| Crystal | Space group | Functional | Remark | Mixing enthalpy with respect to R3m Pb2ZrHfO6 and R3m Ca2ZrHfO6 [meV per atom] |
|---|---|---|---|---|
| CaPbZrHfO6 | R3m | r2SCAN meta-GGA | doubtful: the cell and its end members may not have kept one structure | 3.635 |